As1 Ge1 Te2 Zr2 (space group P-4m2) by r2SCAN+rVV10 => E$_{form}$ -1.0 eV per atom
Ta3Te2 (space group I4/mmm) by rev-vdW-DF2 => E$_{form}$ -0.2 eV per atom
HgZn2S3 (space group Fdd2) by DFT (r2SCAN) => E$_{form}$ -0.7 eV per atom
BaNi2Sb2 (space group C2/m) by r2SCAN+rVV10 => E$_{form}$ -0.6 eV per atom
Sc2FeGa8 (space group P4/mmm) by DFT (r2SCAN) => E$_{form}$ -0.4 eV per atom
Cd1 Ge2 Mg1 N4 (space group Pc) by hybrid DFT (HSE06) => E$_{form}$ -0.3 eV per atom
scandium oxysulfide (space group P6$_3$/mmc) by DFT (r2SCAN) => E$_{form}$ -3.3 eV per atom [observed: formation enthalpy = -1828 kJ/mol, or -3.789 eV/atom (hexagonal, 298 K)]
monoclinic VTe2 (space group C2/m) by r2SCAN+rVV10 => E$_{form}$ -0.5 eV per atom
Ca2 N8 Si5 (space group Cc) by DFT (r2SCAN) => E$_{form}$ -1.4 eV per atom
N2 Si1 Y3 (space group P6$_3$/mmc) by DFT-PBEsol => E$_{form}$ -1.4 eV per atom
Ba1 Nb2 O7 Rb2 (space group I4/mmm) by r2SCAN+rVV10 => E$_{form}$ -2.9 eV per atom
Fe8 Ta1 Zr3 (space group P3m1) by DFT (r2SCAN) => E$_{form}$ -0.2 eV per atom
As5 I1 Sr8 (space group I-4) by r2SCAN+rVV10 => E$_{form}$ -1.5 eV per atom
Ca48 Ge7 O64 Si1 (space group Fm-3m) by DFT (r2SCAN) => E$_{form}$ -3.0 eV per atom
Ge1 Na2 O4 Zn1 (space group Pc) by DFT (r2SCAN) => E$_{form}$ -1.9 eV per atom
Be1 Ge1 N2 (space group Pna2$_1$) by DFT (r2SCAN) => E$_{form}$ -0.8 eV per atom